{"formula": "BaVO2H", "sg": "P4/mmm, tetragonal", "xc": "r2SCAN+rVV10", "ΔHf [eV/atom]": -2.28}
{"formula": "ordered NbAs0.25P0.75", "sg": "C2, monoclinic", "xc": "optB88-vdW", "remark": "doubtful: it includes the strain energy of another functional's geometry", "ΔHf [eV/atom]": -0.91}
{"formula": "LiCuS", "sg": "P-6m2, hexagonal", "xc": "PET-OMat-S (machine-learned potential)", "ΔHf [eV/atom]": -0.67}
{"formula": "NiPt5Fe2", "sg": "I4/mmm, tetragonal", "xc": "r2SCAN+rVV10", "ΔHf [eV/atom]": -0.28}
{"formula": "CaMo2O4", "sg": "Cmcm, orthorhombic", "xc": "DFT-PBEsol", "ΔHf [eV/atom]": -2.02}
{"formula": "Cu3S2Se", "sg": "R3m, rhombohedral", "xc": "DFT-PBEsol", "ΔHf [eV/atom]": -0.18}
{"formula": "KB2NbO6", "sg": "R-3", "xc": "r2SCAN+D3(BJ)", "remark": "doubtful: it includes the strain energy of another functional's geometry", "ΔHf [eV/atom]": -2.70}
{"formula": "Mg3AsBr3", "sg": "Pm", "xc": "PET-OMAD-S+D3(BJ) (machine-learned potential)", "remark": "doubtful: it relaxed to a cell whose proportions differ from the given one's by over 8%", "ΔHf [eV/atom]": -1.18}
{"formula": "Ir2Ag5", "sg": "C2/m", "xc": "DFT-HSE06", "ΔHf [eV/atom]": 0.39}
{"formula": "LiH2I", "sg": "P21/m, monoclinic", "xc": "r2SCAN+D3(BJ)", "ΔHf [eV/atom]": -0.77}
{"formula": "BaSrAl4O8", "sg": "P-31m, trigonal", "xc": "r2SCAN+D3(BJ)-ATM", "ΔHf [eV/atom]": -3.36}
{"formula": "lithium gallium telluride", "sg": "R-3m, rhombohedral", "xc": "PET-MAD-S 1.6 (machine-learned potential)", "ΔHf [eV/atom]": -0.55}
{"formula": "InSiTe3", "sg": "C2/m", "xc": "DFT (LDA)", "remark": "doubtful: it includes the strain energy of another functional's geometry", "ΔHf [eV/atom]": -0.17}
{"formula": "Pt2CuZn", "sg": "P4/mmm, tetragonal", "xc": "DFT (LDA)", "ΔHf [eV/atom]": -0.41}
{"formula": "Ga4PAs2Bi", "sg": "Amm2, orthorhombic", "xc": "DFT-PBEsol", "ΔHf [eV/atom]": -0.17}
{"formula": "Pb4CdSe2Te3", "sg": "R3m, rhombohedral", "xc": "r2SCAN-L", "ΔHf [eV/atom]": -0.54}
{"formula": "MgScAuPt", "sg": "P4mm, tetragonal", "xc": "PET-MAD-S 1.6 (machine-learned potential)", "ΔHf [eV/atom]": -0.95}
{"formula": "ordered GaP0.75Sb0.25", "sg": "I-42m, tetragonal", "xc": "DFT (LDA)", "ΔHf [eV/atom]": -0.30}
{"formula": "Zn3S2Se", "sg": "P-4m2", "xc": "DFT-r2SCAN", "ΔHf [eV/atom]": -0.94}
{"formula": "Ti2W3C5", "sg": "Amm2", "xc": "AM05", "remark": "doubtful: it includes the strain energy of another functional's geometry", "ΔHf [eV/atom]": -0.12}
{"formula": "Pd5GaSe", "sg": "P4/mmm, tetragonal", "xc": "rSCAN", "remark": "doubtful: it includes the strain energy of another functional's geometry", "ΔHf [eV/atom]": -0.39}
{"formula": "Ti3TaN2", "sg": "Imm2, orthorhombic", "xc": "DFT-PBEsol", "ΔHf [eV/atom]": -1.32}
{"formula": "MgZnSi2P4", "sg": "I-4, tetragonal", "xc": "rVV10", "remark": "doubtful: it includes the strain energy of another functional's geometry", "ΔHf [eV/atom]": -0.38}
{"formula": "Ga2AlSbAs2", "sg": "C222, orthorhombic", "xc": "PET-MAD-S 1.6 (machine-learned potential)", "ΔHf [eV/atom]": 0.05}